Calculated properties

At the DFT-r2SCAN level, Cd2TiO4 (P4_322, tetragonal) shows a magnetic moment of 0.00 μB/atom. According to DFT-r2SCAN, Mg2Pt3Sn2 (R3m, rhombohedral) has a magnetic moment of 0.00 μB/atom. At the DFT-r2SCAN level, RhCu7 (Fm-3m) shows a magnetic moment of 0.00 μB/atom. According to DFT-r2SCAN, Ba2Ru2O7 (Ima2, orthorhombic) has a magnetic moment of 0.00 μB/atom.